Simulation summary

Compound	Space group	Theory	Remark	DOS within ~0.4 eV of E_F [states/eV per atom]
Ba2LaHfO6	C2/m	HSE06	doubtful: a missing or small moment may come from starting with too little spin, or none	0.788